Calculated properties

Within optB88-vdW//r2SCAN+rVV10, the reaction [C2H3O2]* + HfCp(NMe2)3 → NMe2* + [C2H3O2]Hf(C5H5)(NMe2)2 (HfCp(NMe2)3 = (cyclopentadienyl)tris(dimethylamido)hafnium) at a full inhibitor layer of acetic acid (bound by AcOH + OH* → C2H3O2* + H2O; 3.4 per nm²), less one molecule per cell, on a-SiO2 slab with 4.1 surface OH per nm² (slab cell with a surface area of 1.45 nm²) (remark: not checked against measurements; one patch of a glass that a learned potential made; the slab has a lower form) is found to have a ΔEr for forming the adsorbed products from the non-interacting reactants of -1.20 eV.